Computed values

formula; space group; system; method; defect formation energy [eV]
NbAu2Ag; Cm; neutral Nb vacancy, 36-atom cell, from the pure elements; DFT-r2SCAN; 1.3